DFT-LDA run on CaMg2Cu4 (I4/mmm), (100) surface, 6.6 Å film (remark: doubtful) finished: N(E) within ~0.2 eV of EF = 0.493 states/eV per atom
r²SCAN+rVV10 run on Mg2 Rh1 (I4/mmm), (1 1 0) facet, film thickness 8.9 Å (remark: doubtful) finished: N(E) within ~0.2 eV of EF = 0.447 states/eV per atom
EV93 run on Ag1 Al1 Ca1 Y1 (F-43m), (1 1 0) facet, film thickness 5.1 Å finished: N(E) within ~0.2 eV of EF = 0.901 states/eV per atom
r2SCAN meta-GGA run on inverse Heusler Mn2CoSb, (1 1 0) facet, film thickness 6.3 Å finished: N(E) within ~0.2 eV of EF = 0.400 states/eV per atom, spin polarization around the Fermi energy = 13.44 %, maximum spin magnetic moment on a single atom = 3.865 μB